First-principles data

Formula & Case & Theory & Remark & Result \\
\hline
gas-phase ion-pair formation e⁻ + ZnMe(OSiMe3) → ZnMe⁺ + OSiMe3⁻ + e⁻ & - & PBE0-D3(BJ)//ωB97X-D3(BJ) & not checked against measurements & E$_{th}$ (thermochemical, 0 K) 8.98 eV \\
the gas-phase dissociative electron attachment e⁻ + ZrOBr → ZrBr + O⁻ & - & r²SCAN-D4//ωB97X-D3(BJ) & not checked against measurements; a ground state's spin is unsure & E$_{th}$ (thermochemical, 0 K) 6.33 eV \\
the aqueous cleavage of the Hf-O bond of Hf(OH)3-OY(OH)2(H2O) (a cluster model of doped or mixed HfO2) by HF2⁻ & 3 further explicit waters, etchant at 1 mol/L, a path on which the metal first binds the new group & ωB97M-V/C-PCM//B3LYP-D4 & this method missed its lab check; rough, as its top isn't a saddle; the metal has fewer neighbors than in many solids, so may react far more easily than its film; the metal may hold too few waters; ωB97M-V's barriers on metals are below measured ones; forms with a further bridge, which can be much lower, were left out & Gibbs free energy barrier at 25 °C (largest rise from the reactants or any preceding minimum) 65.2 kJ/mol; log10 of the per-bond transition state theory rate in s⁻¹ at 25 °C in 1 M etchant 1.4 \\
Ge(100)-(2×1), with one OH and one H on each dimer, and every OH on the same side of the row & band of the antisymmetric N-C stretch of CH3 bonded to N (mixed with the skeletal bend at Hf bonded to three N and O; 3 modes per cell) at the reacting site after the step O-H* + Hf(NMe2)4 → O-Hf(NMe2)3* + HNMe2, 1.3 nm² cell & PBEsol & the product may have lower forms & ω$_{harm}$ (intensity-weighted mean) 1172 cm⁻¹ \\